Calculated properties

With MN15, we obtain for SrAg2SnS3Se [P2] (remark: doubtful: it includes the strain energy of another functional's geometry) a relative energy E_rel (reference: P1 ordering) of 0.301 meV per atom.